Calculated properties

Y2UFe6Ru3B6 (R-3m) by r2SCAN meta-GGA → shear modulus 94 GPa, Young's modulus 233 GPa